Calculations on the gas-phase reaction SeI2 → SeI + I with a collision-limit estimate on r²SCAN-D4//PBE0-D3(BJ) (remark: not checked against measurements; spin-orbit coupling is treated only roughly) yield a log10 of the upper-bound first-order rate constant (s⁻¹) in the high-pressure limit at 200 °C of -0.4, a log10 of the upper-bound first-order rate constant (s⁻¹) in the high-pressure limit at 300 °C of 2.4 and a log10 of the upper-bound first-order rate constant (s⁻¹) in the high-pressure limit at 400 °C of 4.4.

Calculations on the transition state for diffusion of H into the Si-terminated C54-TiSi2(111) surface (axes a < b < c, the most weakly bound atom of an adsorbed layer of 10.3 H atoms/nm² (7 per cell), with the others left on the surface, between its most stable site up to 2.15 Å deep and that 2.15 to 4.3 Å deep) with rev-vdW-DF2 (remark: the clean surface is partly reconstructed; the layer reconstructs the surface, and other reconstructions may be lower) yield a lower frequency of the two H modes orthogonal to the reaction coordinate in a rigid host of 1145 1/cm and a higher frequency of the two H modes orthogonal to the reaction coordinate in a rigid host of 1772 1/cm.

With r²SCAN-D4//PBE0-D3(BJ), we obtain for the gas-phase reaction SnMe3(OEt) → SnMe3(OH) + C2H4 (remark: not checked against measurements) an enthalpy of activation, ΔH‡, at T = 298 K for one step of 240.6 kJ mol⁻¹.

With rev-vdW-DF2 + harmonic transition-state theory, we obtain for F diffusion into the Si-terminated NiSi₂(111) surface (2.0 × 10¹⁴ F atoms/cm², from the preferred adsorption site to the preferred site up to 2.58 Å below the surface) (remark: not checked against measurements; a whole plane shifted sideways, so it may depend on the slab's size; a lower route may have been missed) a rate constant at 200 °C expressed as log₁₀(k/s⁻¹) of -32.9, a rate constant at 300 °C expressed as log₁₀(k/s⁻¹) of -25.1 and a rate constant at 400 °C expressed as log₁₀(k/s⁻¹) of -19.5.

Calculations on detachment of PF₃ from surface-bound Rh(PF₃), with both PF₃ and Rh staying adsorbed, on Rh(111) with harmonic transition-state theory on RPBE//rev-vdW-DF2 yield a decadic logarithm of the forward rate coefficient in s⁻¹ at 200 °C of 9.0, a decadic logarithm of the forward rate coefficient in s⁻¹ at 300 °C of 9.6, a decadic logarithm of the forward rate coefficient in s⁻¹ at 400 °C of 10.0 and a log10 of the site-normalized backward rate constant in s⁻¹ at unit coverages, 300 °C of 10.4.

Calculations on gaseous W(CO)4(SMe2)⁻ (anion of: tetracarbonyl(dimethyl sulfide)tungsten) with ωB97M-V//ωB97X-D3(BJ) yield a spin multiplicity of the ground state of 2.

With PBE0-D3(BJ)/SMD//B3LYP-D4 with 12 explicit outer waters, we obtain for the acid–base equilibrium [Fe(C₃H₄N₂)(H₂O)₅]³⁺ ⇌ H⁺ + [Fe(C₃H₄N₂)(OH)(H₂O)₄]²⁺ in aqueous medium (ligand, in any protonation state: imidazole) (remark: the same calculation in ωB97M-V/SMD missed its lab check; the method's mean absolute error on like measurements is 2.2 log units; a structure keeps a stray imaginary mode) a pK_a at 25 °C of 0.8.

Calculations on the P + Ir system (two neutral atoms in free space) (lowest state found, impact parameter b = 0, vs. Ecm) with scalar-relativistic PBE0 (remark: not checked against measurements; lacks spin-orbit coupling, which matters here) yield a distance of closest approach at 1 eV of 1.591 Å, a distance of closest approach at 3 eV of 1.543 Å, a distance of closest approach at 10 eV of 1.433 Å, a distance of closest approach at 30 eV of 1.268 Å, a distance of closest approach at 100 eV of 1.039 Å and a distance of closest approach at 300 eV of 0.814 Å.